DFT results

HSE06 predicts that Tc on the Zr site in monoclinic zirconium(IV) oxide (No. 14) (net spin moment: 1 μB for charge -4, 0 μB for charge -5) (remark: one charge is never the lowest (negative U); such values missed their lab check) has a lattice relaxation energy in charge state -4, starting from the relaxed structure of charge state -5 of 0.82 eV, a Huang–Rhys factor in charge state -4, starting from the geometry of charge state -5 of 20, an effective harmonic phonon energy of the q = -4 potential energy curve in the -4/-5 configuration coordinate diagram of 33 meV, a lattice relaxation energy in charge state -5, starting from the relaxed structure of charge state -4 of 0.76 eV, a Huang–Rhys factor in charge state -5, starting from the geometry of charge state -4 of 18 and an effective harmonic phonon energy of the q = -5 potential energy curve in the -4/-5 configuration coordinate diagram of 33 meV.
RPBE//rev-vdW-DF2 gives the surface reaction CH2CHCH_ads → CH2CHC_ads + H_ads on single-crystal Pt(111) an activation energy (Ea) relative to the adsorbed reactant state of 0.57 eV.
PBEsol gives the band of the skeletal bend at CH bonded to two C and Ru (mixed with the antisymmetric Ru-C stretch of CH bonded to two C and Ru; the higher in wavenumber of 2 such; one mode per cell) at the reacting site after the step Ru(chd)(CO)3 → Ru(chd)(CO)2* + CO (chd = 1,3-cyclohexadiene) on (0001) surface of β-Si3N4 bearing 6.0 NH2 and 6.0 NH per square nanometer (1.5 nm² per periodic cell) (remark: not checked against measurements; the product may have lower forms) an infrared intensity per cell for polarization perpendicular to the surface of 0.4 km/mol.
PBE0-D4//rev-vdW-DF2 predicts that gaseous InC6H13O3 in the saturated vapor over solid In2(C4H7O3)2(Me)4 (C4H7O3 has SMILES COC(=O)C(C)[O-]) (molecular crystal, space group P1, 1 formula unit per primitive cell) (remark: the same calculation in rev-vdW-DF2 missed its lab check on differences between like compounds; melting and decomposition are ignored; this method overstates metal-organics' vapor pressures, on average over tenfold; a very soft mode may overstate the entropy and pressure) has a mole fraction x at the 1 Torr vapor-pressure temperature of 2.1e-07.
RPBE//rev-vdW-DF2 predicts that AlH(CH3)2_ads → AlH(CH3)_ads + CH3_ads on CuAl2(001) (θ phase, Al termination, 6.8 preadsorbed I/nm²) (slab cell with a surface area of 1.46 nm²) (remark: the surface itself rearranges; an adsorbed state may be short-lived) has an activation energy (Ea) relative to the adsorbed reactant state of 1.24 eV.
rev-vdW-DF2 predicts that an antiparallel bilayer of GaSe-type AlSe on ZrS2 in AbC AccA stacking (sites lettered from the bottom, anions in capitals, strained to a common lattice) (remark: not checked against measurements; sensitive to the choice of valence shells) has an interlayer spacing d (between the facing atomic planes) of 3.086 Å.
HSE06 on r2SCAN geometries gives an O atom (bonded to 3 Ga at 1.83 to 2.10 Å) in amorphous Ga2O3 (defect-free, quenched sample 5) (remark: such values missed their lab check; a learned potential made the glass) a C_Q (e²qQ/h) of ¹⁷O of 2.77 MHz.
r2SCAN-D4//ωB97X-D3(BJ) (ωB97X-V for some structures) predicts that the gas-phase ligand exchange CoCp2 + Al(CH3)3 → Co(CH3)Cp + Al(CH3)2Cp (remark: not checked against measurements; spin-contaminated) has a H(TS) − H(separated reactants) at 298 K, doublet path, step 2 of 2 of 51.7 kJ/mol.
HSE06 on r2SCAN+rVV10 geometries gives a vacuum-separated Hf0.5Zr0.5O2 (110) slab containing 6 cation planes and constructed from the tetragonal structure (space group P42/nmc) (Miller indices referred to a 3.6 × 3.6 × 5.2 Å cell, alternating Hf and Zr planes, 1 O each replaced by 2 Cl per surface per 26 Å² cell) (remark: not checked against measurements; the film left that phase as it relaxed, and what it became depends on the search; the bare film is only metastable) a reaction energy ΔEr of the pristine film with HCl, releasing H2O, per O replaced by 2 Cl (negative if favourable) of -1.954 eV.
HSE06 on r2SCAN geometries predicts that a Ga atom (bonded to 4 O at 1.82 to 1.95 Å) in amorphous mixed oxide of indium, gallium and zinc in the atomic proportions 1:4:1 (no defects, quench #7) (remark: such values missed their lab check; a learned potential made the glass) has a ⁷¹Ga QCC (C_Q) of -17.7 MHz.
r2SCAN predicts that an O atom (bonded to 2 Ga and 1 Zn; 3.08 Å from the defect) at an O vacancy with one H 3.8 Å away (charge -1; as H on metal; the missing O was bonded to 3 Ga; the metals nearest to the vacant site are Ga at 1.4 Å, In at 2.1 Å, Zn at 2.4 Å, Ga at 3.3 Å and Ga at 3.4 Å) in amorphous mixed oxide of indium, gallium and zinc in the atomic proportions 1:3:2 (remark: such values missed their lab check; a learned potential made the glass; metals trap two of the electrons, and in HSE06 such forms are almost never as stable as charge +1) has a C_Q (e²qQ/h) of ¹⁷O of 6.17 MHz and a quadrupolar asymmetry parameter ηQ of 0.22.
r2SCAN predicts that F at an interstitial site in bixbyite diindium trioxide (No. 206) (charge -1, C3 symmetry, local vibrational mode: the 2nd highest of 2, mostly of atoms other than the defect's F, 2-fold degenerate, in a phonon gap) (remark: less sure, as it changed much in a smaller cell; may lie within the host's longitudinal optical band) has a mode kinetic energy fraction on the defect F of 0.08, a fractional contribution to the mode's kinetic energy from the largest contributor of 3 oxygen atoms 2.45 Å from the defect's fluorine of 0.05, a fraction of the mode's kinetic energy on an O atom 2.45 Å from the defect's F (2nd largest fraction among 3 such atoms) of 0.05, a proportion of the vibrational mode's kinetic energy carried by an O neighbour 2.45 Å away from the F of the defect (3rd greatest share of 3 such neighbours) of 0.05, a fractional contribution to the mode's kinetic energy from the largest contributor of 3 indium atoms 2.23 Å from the defect's fluorine of 0.03 and a fraction of the mode's kinetic energy on an In atom 2.23 Å from the defect's F (2nd largest fraction among 3 such atoms) of 0.03.